Calculated properties

At the DFT-r2SCAN level, La on Hf's site in a stack of orthorhombic Hf0.5Zr0.5O2 between TiN(111) electrodes with 5.6 more O per nm² (2.8 Å from the electrode's outer plane at interface 1, at a site bonded to 7 O, 6.3×10¹³ per cm²) (remark: one site in one model) shows a number of Bader electrons that the electrode gains from the defect of -0.37, a length of the La atom's shortest bond, to O of 2.23 Å and a Bader charge of the La atom of 2.00 e.